DFT results

When MgSc2C (space group R-3m) is calculated with DFT (r2SCAN), the density is 2.720 g/cm³, the mean distance to the nearest neighbour is 2.533 Å, the lattice constant a is 3.311 Å, the lattice constant c is 24.35 Å and the mean distance from the C site to its 6 nearest neighbours is 2.273 Å. We ran DFT (PBEsol) on TiIr (space group Cmcm) (in the unit cell of VIr) and found that its calculated band gap is 0.0 eV. In the lab, unstrained TiIr (phase not stated) shows a band gap of 0 eV (a metal, no gap). When MgZnO₂ (space group P4/mmm) (ε = +1% along [110], all other strain components zero) is calculated with rigid-ion Morse (force field), the energy relative to the unstrained cell is 0.843 meV/atom and the uniaxial stress, positive in tension is 2.837 GPa. We ran r2SCAN+rVV10 on BeSnSb₂ (space group I4̄2d) and found that its volume is 28 Å³/atom.